Simulation summary

ZnCa$_{2}$H$_{3}$O$_{3}$F$_{3}$ [No. 8] | PBEsol (remark: doubtful: the cell and its end members may not have kept one structure) | mixing energy relative to CaHOF and ZnHOF in the R3m structure: 4.489 meV/atom